Compound & System & Method & Remark & E_mix (reference: GeCrTe3 and SnCrTe3 sheets of the same type) [meV atom⁻¹] \\
\hline
SnGeCr2Te6 & two-dimensional crystal & PW91 & doubtful: it includes the strain energy of another functional's geometry & 7.955 \\